Simulation summary

At the r2SCAN+rVV10 level, the Li2CaSiSe4 (100) surface (I-42m) shows a surface energy of 0.44 J m⁻². According to DFT (r2SCAN), the TaAg2 (11-22) surface (P6/mmm) has a surface energy of 1.77 J m⁻². According to DFT (r2SCAN), the CePd2Al2 (112) surface (P4/nmm) has a surface energy of 1.25 J m⁻². At the r2SCAN+rVV10 level, the Föppl-structure Li2O2 (0001) surface shows a surface energy of 1.12 J m⁻². According to DFT (r2SCAN), the (010) surface of CaTb3Mn4O12 (Pm) has a surface energy of 1.35 J m⁻². At the DFT (r2SCAN) level, the Ho2Fe3Al (0001) surface (R-3m) shows a surface energy of 1.63 J m⁻². At the DFT (r2SCAN) level, the MgNiSnO4 (101) surface (Imma) shows a surface energy of 1.51 J m⁻². According to DFT (r2SCAN), the Ti3CO2 (103) surface (Fddd) has a surface energy of 1.47 J m⁻². At the DFT (r2SCAN) level, the NdFe4B4 (210) surface (P4_2/n) shows a surface energy of 2.17 J m⁻². According to DFT (r2SCAN), the In2O3 (310) surface (Ima2) has a surface energy of 1.16 J m⁻². According to DFT (r2SCAN), the Fe2Be (001) surface (I4/mcm) has a surface energy of 2.82 J m⁻². According to DFT (PBEsol), the rocksalt PaN (311) surface has a surface energy of 2.31 J m⁻². According to DFT (r2SCAN), the (10-11) surface of MnFe4Ga (P-3m1) has a surface energy of 2.05 J m⁻². At the DFT (r2SCAN) level, the kesterite Cu2BeSnSe4 (102) surface (remark: may be polar) shows a surface energy of 0.49 J m⁻². At the r2SCAN+rVV10 level, the NaInSe2 (21-34) surface (R-3m) shows a surface energy of 0.51 J m⁻². According to DFT (r2SCAN), the quadruple perovskite AgCu3V4O12 (110) surface has a surface energy of 0.79 J m⁻². According to r2SCAN+rVV10, the (111) surface of MoGa2 (Fddd) has a surface energy of 1.81 J m⁻². According to DFT (r2SCAN), the (110) surface of RhAu8 (I4/mmm) has a surface energy of 1.07 J m⁻². According to DFT (r2SCAN), the Fe6Si2B (21-30) surface (P-62m) has a surface energy of 2.40 J m⁻². According to DFT (r2SCAN), the Co4Ni3 (001) surface (I4/mmm) has a surface energy of 2.52 J m⁻². According to DFT (r2SCAN), the V8MoTc2 (112) surface (C2/m) has a surface energy of 2.93 J m⁻². At the DFT (r2SCAN) level, the (100) surface of MnAl2Si (P42/mnm) (no spin) shows a surface energy of 2.05 J m⁻². At the r2SCAN+rVV10 level, the TlSeS (11-1) surface (C2) shows a surface energy of 0.32 J m⁻². At the DFT (r2SCAN) level, the (010) surface of BeSiAsP (I212121) shows a surface energy of 1.20 J m⁻².